When orthorhombic ordered In0.5Ga0.5P in Amm2, orthorhombic is calculated with r2SCAN meta-GGA, the density is 4.474 g/cm³, the mean distance to the nearest neighbour is 2.417 Å, the lattice constant a is 4.006 Å, the lattice constant b is 16.06 Å, the lattice constant c is 11.38 Å and the mean distance from P to its 4 nearest neighbours is 2.461 Å.
When cubic ordered Ba0.5Sr0.5TiO3 in Fm-3m, cubic is calculated with DFT (PBEsol), the density is 5.646 g/cm³, the mean distance to the nearest neighbour is 2.135 Å, the lattice constant a is 7.885 Å and the mean distance from Ti to its 6 nearest neighbours is 1.971 Å.
We ran DFT (PBE) on TaNbO5 in Cm and found that its density is 4.580 g/cm³, its mean distance to the nearest neighbour is 1.874 Å, its lattice constant b is 6.742 Å, its β of the conventional cell is 130.8 °, its mean distance from Ta to its 5 nearest neighbours is 1.944 Å and its mean distance from Nb to its 5 nearest neighbours is 1.940 Å.
We ran r2SCAN meta-GGA on monoclinic Hg5ZnSe3Te3 in Cm, monoclinic and found that its density is 7.447 g/cm³, its mean distance to the nearest neighbour is 2.671 Å, its lattice constant a is 16.59 Å, its lattice constant b is 4.453 Å, its lattice constant c is 10.59 Å and its β of the conventional cell is 105.7 °.
When hexagonal ordered LaRu3Si1.5Ge0.5 in P-6m2, hexagonal is calculated with DFT (PBEsol), the density is 8.693 g/cm³, the mean distance to the nearest neighbour is 2.558 Å, the lattice constant a is 5.603 Å, the lattice constant c is 7.314 Å, the mean distance from Ge to its 6 nearest neighbours is 2.472 Å and the mean distance from Si to its 6 nearest neighbours is 2.431 Å.
We ran DFT-LDA on tetragonal ordered InAs0.5P0.5 in P-4m2, tetragonal and found that its density is 5.358 g/cm³, its mean distance to the nearest neighbour is 2.552 Å, its mean distance from As to its 4 nearest neighbours is 2.593 Å and its mean distance from P to its 4 nearest neighbours is 2.538 Å.
When rhombohedral Sc3GaO6 in R3, rhombohedral is calculated with DFT (PBEsol), the density is 4.235 g/cm³, the mean distance to the nearest neighbour is 1.992 Å, the lattice constant a is 5.269 Å, the lattice constant c is 14.71 Å, the mean distance from Ga to its 3 nearest neighbours is 1.920 Å and the mean distance from Sc to its 3 nearest neighbours is 2.067 Å.
We ran DFT (PBEsol) on monoclinic CdTa2O6 in C2/m, monoclinic and found that its density is 7.891 g/cm³, its mean distance to the nearest neighbour is 1.920 Å, its lattice constant a is 9.981 Å, its lattice constant b is 3.791 Å, its lattice constant c is 7.059 Å and its β of the conventional cell is 116.0 °.
We ran DFT (PBE) on monoclinic Ta3Nb3PN5 in C2, monoclinic and found that its density is 10.80 g/cm³, its mean distance to the nearest neighbour is 2.222 Å, its lattice constant a is 4.226 Å, its lattice constant b is 10.57 Å, its lattice constant c is 6.650 Å and its β of the conventional cell is 107.3 °.
When monoclinic ordered In0.5Al0.375Ga0.125S0.375Se0.625 in Pm, monoclinic is calculated with PBE+D3(BJ), the density is 4.429 g/cm³, the mean distance to the nearest neighbour is 2.456 Å, the lattice constant a is 6.618 Å, the lattice constant b is 3.813 Å, the lattice constant c is 16.36 Å and the β of the conventional cell is 90.25 °.
When SnSiGeO6 in P1 is calculated with DFT (PBEsol), the density is 4.042 g/cm³, the mean distance to the nearest neighbour is 1.706 Å, the lattice constant a is 4.893 Å, the lattice constant b is 5.178 Å, the lattice constant c is 5.770 Å and the mean distance from Si to its 4 nearest neighbours is 1.637 Å.
When orthorhombic Au4PbSiP4 in Amm2, orthorhombic is calculated with DFT (PBE), the density is 9.067 g/cm³, the lattice constant a is 10.99 Å and the lattice constant b is 3.268 Å.
We ran DFT (PBE) on SrCaPt3O8 in R3m and found that its density is 7.609 g/cm³, its mean distance to the nearest neighbour is 2.097 Å, its lattice constant a is 6.351 Å, its lattice constant c is 15.76 Å, its mean distance from Ca to its 6 nearest neighbours is 2.397 Å and its mean distance from Sr to its 6 nearest neighbours is 2.464 Å.
We ran DFT (PBE) on monoclinic ordered NiSi0.75Ge0.25 in Pm, monoclinic and found that its density is 6.450 g/cm³, its mean distance to the nearest neighbour is 2.304 Å, its lattice constant a is 5.256 Å, its lattice constant b is 3.365 Å, its lattice constant c is 5.701 Å and its β of the conventional cell is 90.06 °.
We ran PBE+D3(BJ) on monoclinic ordered Bi2In0.5Ga0.5SbTe6 in Pm, monoclinic and found that its density is 7.333 g/cm³, its mean distance to the nearest neighbour is 3.006 Å, its lattice constant a is 7.433 Å, its lattice constant b is 4.291 Å, its lattice constant c is 20.00 Å and its β of the conventional cell is 97.03 °.
We ran DFT (PBE) on trigonal Ba2SrZr2SnO9 in P3m1, trigonal and found that its density is 6.049 g/cm³, its mean distance to the nearest neighbour is 2.262 Å, its lattice constant a is 5.937 Å, its lattice constant c is 7.262 Å, its mean distance from Zr to its 6 nearest neighbours is 2.103 Å and its mean distance from Sn to its 6 nearest neighbours is 2.088 Å.